DFT results

* BaGaN [P4/nmm]: vdW-DF3-opt2 DOS near E<sub>F</sub> (about ±0.2 eV) 0.268 states/eV per atom
* ordered Sr<sub>0.75</sub>Ca<sub>0.25</sub>Br<sub>2</sub> [I4/mmm]: DFT-HSE06 (remark: without LO-TO splitting) top zone-centre optical mode 151 1/cm
* K<sub>2</sub>Li<sub>2</sub>ThO<sub>4</sub> [C2/m], (001) biaxial strain, ε = -2.25%: DFT-PBEsol cell parameter a 11.96 Å, length of lattice vector b 3.536 Å, cell length c 8.810 Å, volumetric mass density 4.683 g/cm³, average nearest-neighbour interatomic distance 2.179 Å, min. Li–1NN distance 1.926 Å
* Hf<sub>4</sub>ZnCu [P4/mmm]: DFT-PBEsol theoretical energy band gap 0.00 eV